[DFT-r2SCAN] barium rhodium iridium germanide Ba₂Rh₃IrGe₄ (space group P4̄m2), (101) slab, 2 Ge termination above 2 Rh: work function = 4.1 eV